Computed values

- Ag3 Nb1 S5 Zr1 (space group Cc): r²SCAN+rVV10 calculated density 5.61 g/cm3, energy relative to competing phases 21 meV/atom, cohesive energy Ec 4.70 eV per atom, total DOS at the Fermi energy 0.12 per eV per atom
- Na1 O3 Ru1 (space group R-3): DFT-r2SCAN calculated density 4.66 g/cm3, energy relative to competing phases -23 meV/atom, cohesive energy Ec 4.59 eV per atom
- Hf3 N5 Sc1 (space group P-1): DFT-r2SCAN calculated density 9.39 g/cm3, energy relative to competing phases 0 meV/atom
- Pt1 Te1 (space group R-3m): DFT-r2SCAN calculated density 10.89 g/cm3, energy relative to competing phases 143 meV/atom, cohesive energy Ec 4.21 eV per atom, total DOS at the Fermi energy 0.50 per eV per atom
- Be4Al5V3O16 (space group Pm): r²SCAN+U calculated density 3.97 g/cm3, energy relative to competing phases 5 meV/atom
- Al1 B2 Fe1 Rh4 Ti2 (space group P4/mbm): DFT-r2SCAN calculated density 8.47 g/cm3, cohesive energy Ec 6.01 eV per atom, total DOS at the Fermi energy 0.276 per eV per atom
- Be3 P2 (space group P-3m1): DFT-r2SCAN calculated density 2.21 g/cm3, cohesive energy Ec 3.89 eV per atom; vs experimental value: Be3 P2 (cubic, anti-Mn2O3 type, Ia-3): density = 2.25 g/cm³ (298 K)
- F6 Fe1 Mo1 (space group P2/c): r²SCAN+U calculated density 4.16 g/cm3, energy relative to competing phases 8 meV/atom